First-principles data

PBE predicts that a neutral Ge vacancy in simple cubic Ge in Pm-3m (32-atom cell) has an electronic density of states near the Fermi level (within about 0.4 eV) of 0.499 states/eV per atom.
LDA gives a (110) slab of schiavinatoite (BNbO4) (4.4 Å film) an E_surf of 1.8 J/m^2.